Computed values

When RuCp2 adsorbed on hydroxylated bixbyite In2O3(111), with 3.4 bridging OH per nm² (molecular adsorption, coverage 0.56 nm⁻²) is calculated with RPBE-D3//r²SCAN+rVV10 (remark: not checked against measurements), the adsorption energy (negative if bound) is -0.75 eV. When the gas-phase dissociation GeMe2I2⁺ (rearranged) → GeMe2I⁺ + I is calculated with ωB97M-V//ωB97X-D3(BJ) (remark: not checked against measurements), the dissociation energy at 0 K is 0.87 eV.